bare Cu(111), reaction HfCp(NMe2)3 → Hf(C5H5)(NMe2)2* + NMe2* (HfCp(NMe2)3 = (cyclopentadienyl)tris(dimethylamido)hafnium) at a full inhibitor layer of butyltrihydroxysilane (bound by Si(nBu)(OH)3 → SiC4H11O3* + ½ H2; 5.4 per nm²), 1.48 nm² cell, gas at 10 Pa / transition-state theory on r2SCAN+rVV10 (remark: not checked against measurements; a surface atom is drawn up, over an unknown barrier; from a constrained structure, not a true saddle; its electronic state is in doubt; the reference layer relaxed to a lower form; with estimated vibrations) / Arrhenius activation energy Ea with the adsorbed state as initial state, T = 250 °C 3.68 eV / log10 of the pre-exponential factor for the reaction from the adsorbed state in s⁻¹ at 250 °C 9.8 / lg(k/s⁻¹) for the reaction starting from the adsorbed state, 250 °C -25.7 / base-10 logarithm of the reactive sticking coefficient, 250 °C -40.3
a-HfO2 slab with 6.7 surface OH per nm², reaction O-H* + Hf(MeCp)2Me(OMe) → O-Hf(MeCp)2(OMe)* + CH4 (Hf(MeCp)2Me(OMe) = methoxo(methyl)bis(methylcyclopentadienyl)hafnium) at a full inhibitor layer of ethanol (bound by EtOH + OH* → C2H5O* + H2O; 5.9 per nm²), less one molecule per cell,, 1.19 nm² supercell, gas pressure 10 Pa / transition-state theory on ωB97M-V//r2SCAN+rVV10 (remark: not checked against measurements; a spectator ligand has slipped on or left its metal; one patch of a glass that a learned potential made; with estimated vibrations) / Arrhenius activation energy Ea with the adsorbed state as initial state, T = 250 °C 2.54 eV / lg(k/s⁻¹) for the reaction starting from the adsorbed state, 250 °C -14.4 / lg(k_rev/s⁻¹), T = 250 °C -5.5 / base-10 logarithm of the reactive sticking coefficient, 250 °C -23.5
bare W(110), reaction [C4H9S]* + WF6 → F* + [C4H9S]WF5* at a full inhibitor layer of butanethiol (bound by BuSH → C4H9S* + ½ H2; 6.1 per nm²), 1.48 nm² cell, gas at 10 Pa / transition-state theory on optB88-vdW//r2SCAN+rVV10 (remark: not checked against measurements; a higher saddle may lie on the way; an inhibitor lifts off the surface, over an unknown barrier; from a constrained structure, not a true saddle; includes a rearrangement of the surface; the adsorbed precursor is ionized, so this holds only at about one per cell; the top may be a constrained point on the way into the layer; with estimated vibrations) / Arrhenius activation energy Ea with the adsorbed state as initial state, T = 400 °C 1.84 eV / lg(k/s⁻¹) for the reaction starting from the adsorbed state, 400 °C -2.8 / log₁₀ of the forward reaction rate per surface site (s⁻¹) at 400 °C, back reaction ignored -8.3
OCH3-terminated α-cristobalite SiO2(101) (4.9 OCH3/nm²), reaction OMe* + MoCl5 → Cl* + MoCl4(OMe), 1.63 nm² supercell, gas pressure 10 Pa / transition-state theory on rev-vdW-DF2//r2SCAN+rVV10 (remark: this method missed its lab check on sticking probabilities; an approximate top, which may be no true saddle; with estimated vibrations) / Arrhenius activation energy Ea with the adsorbed state as initial state, T = 250 °C 1.18 eV / lg(k/s⁻¹) for the reaction starting from the adsorbed state, 250 °C 0.1 / lg(k_rev/s⁻¹), T = 250 °C 0.2 / base-10 logarithm of the reactive sticking coefficient, 250 °C -12.7